According to r²SCAN+rVV10, the reaction N-H* + Ir(MeCp)(chd) → N-Ir(chd)* + MeCpH (Ir(MeCp)(chd) = (1,3-cyclohexadiene)(methylcyclopentadienyl)iridium) on amorphous Si3N4 with 4.3 NH2 and 4.3 NH per nm² (1.16 nm² cell) (remark: one patch of a glass that a learned potential made; the slab has a lower form) has a H-C distance at the transition state (a bond that the reaction forms) of 1.34 Å, a Ir-N distance at the transition state (a bond that the reaction forms) of 2.26 Å, a N-H distance at the transition state (a bond that the reaction breaks) of 1.38 Å, a Ir-C distance at the transition state (a bond that the reaction breaks, shortest of 5) of 2.38 Å, a Ir-C distance at the transition state (a bond that the reaction breaks, longest of 5) of 3.65 Å and a lower bound on the transition state's imaginary frequency of 1108 cm-1.
At the r²SCAN+rVV10 level, the reaction RuEt(CO)2* + H2 → RuH(CO)2* + C2H6 on Cu2O(100) with 5.6 bridging OH per nm² (a model of copper's native oxide), carrying the product of O-H* + RuCpEt(CO)2 → O-RuEt(CO)2* + CpH (surface cell area 1.43 nm²) (remark: the precursor's own reaction is doubtful) shows a H-C distance at the transition state (a bond that the reaction forms) of 1.46 Å, a Ru-H distance at the transition state (a bond that the reaction forms) of 1.70 Å, a H-H distance at the transition state (a bond that the reaction breaks) of 1.17 Å, a Ru-C distance at the transition state (a bond that the reaction breaks) of 2.27 Å, a lower bound on the transition state's imaginary frequency of 1037 cm-1 and a zero-point correction to the transition-state energy (relative to the separated reactants) of 0.12 eV.